Task: estimate the DD-PBE0 result for N₂ as a molecular interstitial in an amorphous oxide with cation composition In:Zn = 1:5 (avg. of sites next to voids, EC − EF = 0, ref. N₂(g)) (remark: a learned potential made the glass; not checked against measurements; without dispersion).
Answer: E_f (q = 0) 1.91 eV

Task: estimate the r2SCAN+rVV10//rev-vdW-DF2 result for adsorbed cyclic CH(Si)CHCHCHCH on the NiSi(111) surface exposing both Ni and Si (remark: the same calculation in rev-vdW-DF2 missed its lab check).
Answer: formation energy (gas-phase references: SiH₄, CH₄, H₂) 4.66 eV

Task: estimate the DFT-r2SCAN result for interstitial O₂ in a-InGaZnO with In:Ga:Zn = 4:2:3 (at a site beside a void where it rests at charge 0 as a triplet O2 molecule, with O bonded to Zn at 2.35 Å, and O bonded to Zn at 2.41 Å, Fermi level at the conduction band minimum, against O2 gas) (remark: a learned potential made the glass; not checked against measurements, and a related check on crystals missed; without dispersion; one site in one model).
Answer: E_f (q = 0) 0.98 eV and E_f (q = -1) 0.79 eV

Q: What does DFT-HSE06 give for interstitial-type H defect near the boundary of non-crystalline Al₂O₃ on non-crystalline InGa₃Zn₂O₈ (0.6 Å into the amorphous Al2O3 from interface 1, bonded to 1 O at charge +1, bonded to 2 O at charge -1, Fermi level at the VBM of amorphous InGa3Zn2O8, against H2 molecules) (remark: one site in one model; the H stays a proton, with its electrons on the stack's own atoms; not checked against measurements)?
A: The E_f (q = 0) is 1.90 eV and the E_f (q = -1) is 3.90 eV.

Task: estimate the RPBE//rev-vdW-DF2 result for cyclo[C(CH2)CHCHCHCHCH] adsorbed on Mo(110) precovered with 9.1 O per nm² (cell cross-section 1.75 nm^2) (remark: the same calculation in rev-vdW-DF2 missed its lab check on clean surfaces).
Answer: energy of formation from CH₄(g) and H₂(g) 8.62 eV

Q: What does r2SCAN+rVV10//rev-vdW-DF2 give for CH₃CH(CH₃)NC(CH₃)NC(CH₂)CH₃ adsorbate on Ni-terminated δ-Ni₂Si(100) (lattice axes b < a < c) (remark: the same calculation in rev-vdW-DF2 missed its lab check)?
A: The formation energy (gas-phase references: CH₄, NH₃, H₂) is 6.37 eV.

Task: estimate the rev-vdW-DF2 result for Ta(CH₃)₃Cl adsorbed on (101̄1)-oriented ε-TaN terminated by nitrogen atoms (remark: this method missed its lab check; some starts fell apart, so it may be short-lived).
Answer: formation energy (reference phases: Ta(s), CH₄(g), HCl(g), H₂(g)) -1.43 eV

Q: What does optB88-vdW//rev-vdW-DF2 give for MoHCp adsorbed on Si-terminated tetragonal MoSi2(112) (remark: the same calculation in rev-vdW-DF2 missed its lab check)?
A: The E_f [reference phases: Mo(s), CH₄(g), H₂(g)] is 3.76 eV.